We ran r²SCAN+U on the (100) surface of Cs2NaCoF6 (C2/m) (ending in Cs over F) and found that its outward displacement of the outermost Cs atoms relative to the slab centre is -0.23 Å.
When the (101) surface of La4N2Se3 (C2/c) (terminated by N over LaSe) is calculated with r²SCAN+rVV10, the outward displacement of the outermost N atoms relative to the slab centre is -0.56 Å.
We ran DFT (r2SCAN) on the (210) surface of Dion–Jacobson layered perovskite CsBiNb2O7 (terminated by O over O, O, Nb and CsBiO) and found that its outward displacement of the outermost O atoms relative to the slab centre is -0.12 Å.
We ran DFT (r2SCAN) on the (01-12) surface of NASICON CuTi2(PO4)3 (terminated by half a layer of Cu over O) and found that its outward displacement of the outermost Cu atoms relative to the slab centre is -0.53 Å.
When the (0001) surface of Y2Rh3Pt (R-3m) (ending in half a plane of Pt over Y) is calculated with DFT (r2SCAN), the outward displacement of the outermost Pt atoms relative to the slab centre is -0.03 Å.
When the (100) surface of Tl2HfSe3 (P21/m) (terminated by Tl over Se) is calculated with r²SCAN+rVV10, the outward displacement of the outermost Tl atoms relative to the slab centre is -0.25 Å.
When the (001) surface of TiRh (P4/mmm) (terminated by half a layer of Ti over Rh) is calculated with DFT (r2SCAN), the outward displacement of the outermost Ti atoms relative to the slab centre is -0.39 Å.
We ran DFT (r2SCAN) on the (110) surface of Fe5Ga (Cmmm) (terminated by half a layer of Ga over Fe) and found that its outward displacement of the outermost Ga atoms relative to the slab centre is -0.07 Å.
We ran DFT (r2SCAN) on the (100) surface of KCN (Pmmn) (terminated by half a layer of KCN over KCN) and found that its outward displacement of the outermost K atoms relative to the slab centre is 0.06 Å, its outward displacement of the outermost C atoms relative to the slab centre is -0.10 Å and its outward displacement of the outermost N atoms relative to the slab centre is 0.10 Å.
We ran DFT (r2SCAN) on the (001) surface of BiCuSF2 (Cmcm) (ending in half a plane of Cu over F) and found that its outward displacement of the outermost Cu atoms relative to the slab centre is -1.15 Å.
When the (100) surface of YIrSi (Pnma) (terminated by half a layer of Y over Ir) is calculated with DFT (r2SCAN), the outward displacement of the outermost Y atoms relative to the slab centre is -0.24 Å.
When the (103) surface of α-WB (I41/amd) (ending in W over W and B) is calculated with DFT (r2SCAN), the outward displacement of the outermost W atoms relative to the slab centre is -0.22 Å.
We ran DFT (r2SCAN) on the (10-11) surface of IrF3 (R-3c) (terminated by half a layer of Ir over F) and found that its outward displacement of the outermost Ir atoms relative to the slab centre is -0.42 Å.
We ran r²SCAN+rVV10 on the (001) surface of Ba2Ca2Bi2O (I4/mmm) (terminated by Ba over Bi) and found that its outward displacement of the outermost Ba atoms relative to the slab centre is -0.07 Å.
We ran r²SCAN+U on the (011) surface of nickelblödite (Na2Ni(SO4)2·4H2O) (terminated by half a layer of O over half a layer of O, half a layer of O and Na) and found that its outward displacement of the outermost O atoms relative to the slab centre is -0.24 Å.
When the (101) surface of Ni5Ge3 (C2/c) (terminated by NiGe over Ni3Ge) is calculated with DFT (r2SCAN), the outward displacement of the outermost Ni atoms relative to the slab centre is -0.25 Å and the outward displacement of the outermost Ge atoms relative to the slab centre is 0.03 Å.
We ran r²SCAN+rVV10 on the (010) surface of Rb4P21I (Cmcm) (terminated by half a layer of Rb over P) and found that its outward displacement of the outermost Rb atoms relative to the slab centre is -0.35 Å.
When the (100) surface of KTi2H2F11 (P-1) (terminated by 2 F over F) is calculated with DFT (r2SCAN), the outward displacement of the outermost F atoms relative to the slab centre is 0.04 Å.
When the (101) surface of TmCo2B2C (I4/mmm) (ending in half a plane of Tm over Co) is calculated with DFT (r2SCAN), the outward displacement of the outermost Tm atoms relative to the slab centre is -0.23 Å.
When the (001) surface of Tb2Al3Si2 (C2/m) (ending in Si over Tb) is calculated with DFT (r2SCAN), the outward displacement of the outermost Si atoms relative to the slab centre is 0.07 Å.
We ran DFT (r2SCAN) on the (001) surface of Zr3Co (Cmcm) (ending in Zr over ZrCo) and found that its outward displacement of the outermost Zr atoms relative to the slab centre is -0.35 Å.
When the (101) surface of YCu2Si2 (I4/mmm) (terminated by half a layer of Y over Cu) is calculated with DFT (r2SCAN), the outward displacement of the outermost Y atoms relative to the slab centre is -0.28 Å.
We ran DFT (r2SCAN) on the (001) surface of perovskite CuSeO3 (Pnma) (ending in O over 2 O) and found that its outward displacement of the outermost O atoms relative to the slab centre is -1.00 Å.
When the (110) surface of blue gold (AuIn2) (terminated by half a layer of AuIn2 over AuIn2) is calculated with DFT (r2SCAN), the outward displacement of the outermost Au atoms relative to the slab centre is -0.28 Å and the outward displacement of the outermost In atoms relative to the slab centre is -0.12 Å.